Calculated properties

Calculations on a Si atom (in C6H19N2Si, which has no bond to the surface; bonded to 2 N and 2 C) of reacted SiMe2(NMe2)2 (turned into C6H19N2Si (with H from the slab, with no bond to the surface)) on Ru(0001), with a full layer of H in fcc hollows (coverage 0.99 per nm²) with r²SCAN on r²SCAN+rVV10 geometries (remark: other products may be lower) yield a Bader charge of Si (ground state) of 2.90 e.
Calculations on the bond scission of adsorbed C₂H₅ that gives C₂H₄* and H* on copper (111) with optB88-vdW//rev-vdW-DF2 (remark: the same calculation in rev-vdW-DF2 missed its lab check) yield an activation barrier from the adsorbed reactant of 0.81 eV.
With TASK on r²SCAN geometries, we obtain for β-Ga2O3 (C2/m) with F on 1.11% of the O sites (6.3×10²⁰ cm⁻³) (periodic array of neutral dopants, site beside 3 Ga (1 of them tetrahedral), at the undoped r2SCAN lattice, site symmetry m, no spin-orbit coupling) (remark: the same calculation in HSE06 missed its lab check; another form is close in energy, and other methods may prefer it) a Fermi level above the valence band edge of 4.778 eV, a rise of the absorption edge of 0.727 eV, an optical effective mass of the electrons of 0.406 m_e and a unscreened plasma energy of 1.47 eV.
With r²SCAN+rVV10, we obtain for a free-standing (110) film of 6 cation layers cut from tetragonal (P42/nmc) HfO2 (indexed on a 3.6 × 3.6 × 5.2 Å cell, with 2 HF taken up on each face per 26 Å² cell) (remark: not checked against measurements; it may have no barrier to the lower form; the bare film was held to its symmetry; only metastable) an energy change from the bare film (per HF taken up, negative if favorable) of -2.700 eV.
With r²SCAN+rVV10, we obtain for bis(ethylbenzene)molybdenum adsorbed on amorphous TiO₂ with 4.1 OH per 100 Å² of surface (1.46 nm² cell) (remark: an electron probably moves on adsorption; one patch of a glass that a learned potential made; the adsorbed molecule is an ion) a change in the cell's dipole moment on adsorption (positive if its positive end points outward) of 1.26 e Å, a zero-point correction to the adsorption energy of 0.07 eV and a harmonic entropy of adsorption (250 °C, 1 bar) of -202 J/(mol K).
Calculations on the reaction Si-H* + Sn(NMe2)4 → Si-Sn(NMe2)3* + HNMe2 (ligand exchange on a hydrogen-ended surface) on Si(100)-(2×1), with one H on each dimer atom (1.18 nm² cell) with transition-state theory on rev-vdW-DF2//r²SCAN+rVV10 (remark: not checked against measurements) yield a log10 of the rate constant of crossing the barrier in s⁻¹ (from the adsorbed state, 100 °C) of 7.2, a log10 of the rate constant of crossing the barrier in s⁻¹ (from the adsorbed state, 200 °C) of 8.4, a log10 of the rate constant of crossing the barrier in s⁻¹ (from the adsorbed state, 300 °C) of 9.2 and a log10 of the rate constant of crossing the barrier in s⁻¹ (from the adsorbed state, 400 °C) of 9.8.
Calculations on the etch step *Ti + *OH + HBr(g) → *Ti-Br + H2O(g) (HBr turning OH into H2O, with its Br going to Ti; once the site has reacted with 1 HBr) on adsorbate-free, TiO₂-terminated (001) slab of tetragonal SrTiO₃ (1.21 nm² cell) with RPBE//r²SCAN+rVV10 (remark: not checked against measurements; a barrierless path may exist; the reference surface relaxed to a lower form) yield an activation barrier (from the adsorbed state) of 0.07 eV, a transition-state energy (relative to the separated reactants) of 0.06 eV, a reverse barrier (from the adsorbed products) of 0.74 eV and an overall barrier (largest rise from any state to a later one, desorption included) of 0.49 eV.
With rev-vdW-DF2//r²SCAN+rVV10, we obtain for the reaction SiMe2(NMe2)2 → C6H17N2Si* + H* (by C-H scission; SiMe2(NMe2)2 = bis(dimethylamino)dimethylsilane) on bare Mo(110) slab (1.12 nm² cell) (remark: r2SCAN+rVV10 missed its lab check on barriers; crowded by its periodic images) an activation barrier (from the adsorbed state) of 0.27 eV.
Calculations on a H–N defect pair (Hᵢ–N_O) in monoclinic zirconium dioxide (charge -1, spin 1/2, on the O site with 3 Zr at a mean 2.09 Å, about C1 symmetry, nucleus: Zr with 7 O at 2.03 to 2.28 Å, 3.35 Å from the atom with the most spin) with DD-PBE0 on HSE06 geometries (remark: not checked against measurements; this charge is never the stable one) yield a quadrupole coupling eQVzz/h of ⁹¹Zr of -22.2 MHz.
Calculations on the reaction Si* + F* + HNMe2(g) → Si(NMe2)* + HF(g) at a top Si atom (originally bonded to 3 O and 1 F) on α-cristobalite SiO2(101) with 4.9 F per nm² (1.63 nm² cell) with HSE06-D3(BJ)//r²SCAN+rVV10 (remark: not checked against measurements) yield a reaction energy of the ligand's uptake of 0.57 eV.
Calculations on the aqueous cleavage of the Si-O bond of Si(OH)3-OB(OH)2 (a cluster model of borosilicate glass) by acid hydrolysis with H3O⁺ (3 further explicit waters, etchant at 1 mol/L, associative path) with LC-ωPBE-D3(BJ)/SMD//B3LYP-D4 (remark: this method missed its lab check; the change with temperature is unreliable; probably too high, as the hydronium must stay beside the bond) yield a log10 of the Eyring rate per bond in s⁻¹ (80 °C, 1 mol/L of etchant) of -1.6 and a log10 of the Eyring rate per bond in s⁻¹ (160 °C, 1 mol/L of etchant) of -0.9.
Calculations on the aqueous oxidation of the Si-Si bond of Si(SiH3)(OH)2-SiH3 (a cluster model of silicon) by H2O2 with HCl (3 further explicit waters, etchant at 1 mol/L, its parts already together, multistep oxidation) with LC-ωPBE-D3(BJ)/SMD//B3LYP-D4 (remark: this method missed its lab check) yield a Gibbs energy of the reactant complex relative to the separated reactants (25 °C) of 10.2 kJ/mol, a Gibbs energy of the intermediate relative to the separated reactants (adduct, 25 °C) of 57.0 kJ/mol, a Gibbs energy of the second transition state relative to the separated reactants (Si-O forms, Si-Si breaks, O-O breaks and H transfer, 25 °C) of 106.7 kJ/mol and a Gibbs energy of the product complex relative to the separated reactants (25 °C) of -531.9 kJ/mol.
Calculations on the reaction thiophene → C4H4S* (with its ring open) on clean TiN(100) surface (1.16 nm² cell, gas at 10 Pa) with transition-state theory on r²SCAN+rVV10 (remark: this method missed its lab check on sticking probabilities) yield a Arrhenius activation energy of the reaction from the adsorbed state (250 °C) of 0.89 eV, a log10 of the prefactor of the reaction from the adsorbed state in s⁻¹ (250 °C) of 13.7, a log10 of the rate constant of the reaction from the adsorbed state in s⁻¹ (250 °C) of 5.1, a log10 of the reverse rate constant in s⁻¹ (250 °C) of 8.0 and a log10 of the forward rate per site in s⁻¹, ignoring the reverse reaction (250 °C) of 3.3.
With ωB97M-V//ωB97X-D3(BJ), we obtain for gaseous CaF (name: calcium monofluoride) a change in the cation's energy on relaxing from the neutral's geometry of -0.06 eV and a change in the anion's energy on relaxing from the neutral's geometry of -0.03 eV.
With HSE, we obtain for Co on Mg's site in MgO (Fm-3m) (charge +1) an on-site force constant of Co (in any direction) of 25.7 eV/Å².
Calculations on the band of the As-H stretch of AsH bonded to Al and C (one mode per cell) at the reacting site after the step AsH2C(CH3)3(g) → AsHC(CH3)3* + H* (at two bonded surface atoms (bare Al and bare As)) on clean AlAs(110) (1.4 nm² cell) with r²SCAN+rVV10 (remark: the product may have lower forms) yield a mean length of the stretching bonds of 1.519 Å and a Cartesian force constant between the bond's two atoms (along the bond) of 16.5 eV/Å².
Calculations on the removal of one surface atom as SiH4(g) on 4H-SiC(0001), with one H on each top Si atom, after adsorbing 6.1 H per nm² (0.98 nm² cell) with HSE06//r²SCAN+rVV10 (remark: not checked against measurements; a rebuilt layer, which a real surface needn't reach; an upper bound; on the hexagonally stacked one of this polytype's two terraces) yield a removal energy (at the easiest site found, with any ligands taken from the surface) of 2.58 eV.
With harmonic transition-state theory on rev-vdW-DF2, we obtain for RhCl(CO)₂* → RhCl(CO)* + CO* on Rh(111) precovered with 23.8 B atoms/nm² (1.01 nm² cell) (remark: this method missed its lab check on clean surfaces' barriers; the surface itself rearranges; an adsorbed state may be short-lived; it may split as it lands; the layer has a lower arrangement that the search missed; the barrier may be too high, as the path starts above the reactants' lowest state; the layer rearranges into a lower form than its reference; may be too fast, as any rise to the separated fragments isn't counted) a log10 of the forward rate constant in s⁻¹ (200 °C) of 3.9, a log10 of the forward rate constant in s⁻¹ (300 °C) of 5.4 and a log10 of the forward rate constant in s⁻¹ (400 °C) of 6.5.
With r²SCAN, we obtain for a Ga atom (neighbours O at 1.87, 1.90, 1.93, 1.95 and 2.11 Å; nearest metal Zn at 3.03 Å) in amorphous indium gallium zinc oxide with an atomic ratio of In:Ga:Zn = 3:1:2 (defect-free, quenched sample 1) (remark: not checked against measurements; a learned potential made the glass) an initial-state Ga 1s binding-energy shift (relative to its element's mean in the defect-free film) of -0.19 eV.
With harmonic transition-state theory on r²SCAN+rVV10//rev-vdW-DF2, we obtain for the dissociation step *Co(CH₂CHCH)(CO)₃ → *Co(CO)₃ + *CH₂CHCH on the (0001) facet of Co (remark: the same calculation in rev-vdW-DF2 missed its lab check on barriers; a ligand is bound by another atom than usual; its magnetic state may differ from rev-vdW-DF2's; the saddle is mainly another motion than the bond's breaking) a log10 of the backward rate constant in s⁻¹ (300 °C, per site at unit coverages) of 7.7.
With B2GP-PLYP-D3(BJ)//ωB97X-D3(BJ), we obtain for gaseous VO (name: vanadium monoxide) (remark: not checked against measurements; spin-contaminated) a vertical ionization energy of 7.26 eV, a vertical electron affinity of 0.94 eV, an adiabatic electron affinity of 0.96 eV and an anion vertical detachment energy of 0.97 eV.
With PBEsol ΔSCF on r²SCAN+rVV10 geometries, we obtain for a surface Si atom (bonded to 4 Ni, and to N of the adsorbate; 0.2 Å above the adsorbate-free surface's top heavy atom) beside intact adsorbed N2O on bare NiSi(010), in the setting Pnma, whose b is the shortest axis (coverage 0.89 per nm²) (remark: its lab check passed, but had no case like this; the thin slab distorts; the surface is metastable, as it has a lower form; at best metastable, as a reacted form is lower; a bond of the surface opens) a core-level Si 2p3/2 binding energy (from the Fermi level, calibrated to one measured line) of 99.80 eV and a core-level Si 2p3/2 binding-energy shift (relative to the substrate's own line) of 0.03 eV.
With ωB97X-D3(BJ), we obtain for gaseous MoOI2⁻ (doublet, anion of: diiodooxomolybdenum) a harmonic wavenumber (mode 1 of 6 in ascending order) of 50 cm-1, a harmonic wavenumber (mode 2 of 6 in ascending order) of 106 cm-1, a harmonic wavenumber (mode 3 of 6 in ascending order) of 156 cm-1, a harmonic wavenumber (mode 4 of 6 in ascending order) of 175 cm-1, a harmonic wavenumber (mode 5 of 6 in ascending order) of 277 cm-1 and a harmonic wavenumber (mode 6 of 6 in ascending order) of 1076 cm-1.
With B2GP-PLYP-D3(BJ)//ωB97X-D3(BJ), we obtain for the unimolecular gas-phase decomposition of Al(SiH₃) to Al + SiH₃ (remark: not checked against measurements) a bond dissociation energy at 0 K of 2.38 eV.